DFT results

Within r2SCAN, SrIrIn5 [P4/mmm] is found to have an enthalpy of formation of -0.40 eV atom⁻¹. Within r2SCAN+rVV10, CsAgThTe3 [Cmcm] is found to have an enthalpy of formation of -1.21 eV atom⁻¹. Within r2SCAN+rVV10, VCoS₃ [No. 11] is found to have an enthalpy of formation of -0.86 eV atom⁻¹. Within r2SCAN+rVV10, BiAs₃Se₆ [No. 11] is found to have an enthalpy of formation of -0.18 eV atom⁻¹.